HSE06-D3(BJ)//r2SCAN+rVV10 gives the etch reaction HfF4(s) + 3 Hhfac(g) → HfF(hfac)3(g) + 3 HF(g) of periodic bulk crystal of HfF4 [C2/c] (remark: only r2SCAN+rVV10 has a lab check's verdict) a ΔE_rxn per atom removed (overall reaction) of 1.92 eV.
HSE06-D3(BJ)//r2SCAN+rVV10 gives the etch reaction SnF4(s) + H(Me2amd)(g) → SnF3(Me2amd)(g) + HF(g) (Me2amd = N,N'-dimethylacetamidinate) of periodic bulk crystal of SnF4 [I4/mmm] (remark: only r2SCAN+rVV10 has a lab check's verdict) a ΔE_rxn per atom removed (overall reaction) of 1.04 eV.